According to DFT (r2SCAN), the neutral N vacancy in AlGaNAs (P3m1) (36-atom cell) has a DOS near E_F (about ±0.4 eV) of 0.188 states/eV per atom.
According to DFT (LDA), Si-site Ga (site 1 of 2) in PdPtSi2 (Pmn2_1) (1 in 16) has a unit-cell edge length a of 3.514 angstrom, a lattice parameter b of 5.552 angstrom, a c-axis lattice parameter of 5.980 angstrom, an average nearest-neighbor distance at the 8-coordinate dopant site of 2.620 angstrom and a change in average atomic volume of 0.194 %.
According to PBE+D3, BaS2 (C2/c) has an E_f of -1.54 eV atom⁻¹.
At the PET-OMat-S (machine-learned potential) level, the (010) surface of Pb5S4Se (C2/m) (8.6 Å film) shows a surface energy per unit area of 0.24 J m⁻².
At the DFT-PBE level, the (10-10) surface of NiAl (R-3m) (4.7 Å film) shows a DOS near E_F (about ±0.2 eV) of 0.601 states/eV per atom.
According to DFT-PBEsol, a neutral Ni vacancy (next to 8 Co, 2 Mn and 2 Ni) in MnCo4Ni3 (P-4m2) (32-atom cell) has a mean radial shift ⟨Δr⟩ of the defect's first neighbours (negative if inward) of -0.028 angstrom and a largest host-atom relaxation distance of 0.059 angstrom.
According to DFT-PBEsol, a SiCO4(110) slab (C222_1) (13.3 Å film) has a theoretical band gap of 2.96 eV.
At the DFT-PBE level, the (110) surface of WMoSi4 (Cmme) (3.9 Å film) shows a surface energy per unit area of 2.44 J m⁻².
At the AM05 level, the neutral Li vacancy (2-fold site) in Li6O2ClBr (P4/mmm) (30-atom cell, from the pure elements) shows an E_form of 3.92 eV.
According to DFT (LDA), Sb-site Bi in aurostibite (AuSb2) (12.5% Bi) has a DOS near E_F (about ±0.4 eV) of 0.433 states/eV per atom.
According to DFT-PBE, a free-standing 2D crystal of 1T-GeI2 (1 layer) has an ionization potential (IP) of 5.83 eV.
At the DFT-PBEsol level, Ga3Al5Au4 (P-43m) shows an E_f of -0.38 eV atom⁻¹.
According to DFT (LDA), a free-standing 2D crystal of Sn2ZrHfTe8 has a unit-cell edge length a of 3.870 angstrom, a lattice parameter b of 7.064 angstrom, a mean NN distance of 2.856 angstrom, a thickness t measured between outermost atomic centres of 3.534 angstrom, an average nearest-neighbor distance around Zr (CN = 6) of 2.859 angstrom and an average nearest-neighbor distance around Hf (CN = 6) of 2.838 angstrom.
According to DFT (LDA), a wurtzite MgO(11-20) slab (5.0 Å film) has a theoretical minimum direct band gap of 2.507 eV. As measured, bulk MgO (rock-salt, Fm-3m) has a band gap of 7.8 eV (approximate).
At the r2SCAN+rVV10 level, a free-standing 2D crystal of Tl2O (R-3m) (2 layers) shows a theoretical minimum direct band gap of 1.053 eV.
According to DFT (r2SCAN), a CdNaSb(010) slab (Pnma) (11.8 Å film) has a mean NN distance of 2.959 angstrom, a slab thickness d between the centres of the outermost atoms of 9.907 angstrom and a separation of the closest pair of atoms of 2.797 angstrom.
At the TASK level, cubic perovskite MnRbF3 shows a largest atomic spin magnetic moment of 4.578 Bohr magnetons.
At the DFT (r2SCAN) level, a neutral Ge-on-Ti antisite defect in VTiGe2Si2 (F222) (36-atom cell) shows a mean radial shift ⟨Δr⟩ of the defect's first neighbours (negative if inward) of 0.069 angstrom and a largest host-atom relaxation distance of 0.128 angstrom.
According to DFT (LDA), SnHf2GeO8 (Pm) has a hole effective mass m_h* harmonically averaged over directions of 2.770 m0.
At the rigid-ion Morse (force field) level, Ti3ZrSr4O12 (Im-3m) shows a VRH shear modulus G of 96.37 GPa, an aggregate Young's modulus Y (VRH) of 243.4 GPa, a max. Γ phonon freq. (computed cell) of 866.0 cm-1, a Hill-averaged Poisson ratio of 0.263, a longitudinal sound velocity v_l (polycrystalline) of 7.658 km s⁻¹ and an isotropic aggregate V_S of 4.342 km s⁻¹.
According to PET-MAD-S 1.6 (machine-learned potential), BiV6Sb3 (R3m) has a bulk modulus B_0 of 111 GPa.
According to r2SCAN+D3(BJ), Hf-site Nb in ZrHfS3Te (P3m1) (1 in 4) has a unit-cell edge length a of 3.681 angstrom, a c-axis lattice parameter of 12.26 angstrom, an average nearest-neighbor distance at the 6-coordinate dopant site of 2.521 angstrom and a change in average atomic volume of -1.842 %.
At the DFT-PBE level, a θ-Al2O3(100) slab (11.6 Å film) shows an electron affinity of 2.62 eV. In experiments on Al2O3 (phase not stated), the electron affinity is 1.92 eV.
According to PW91, CuCdMg4O6 (P2/m) has a largest atomic spin magnetic moment of 0.552 Bohr magnetons.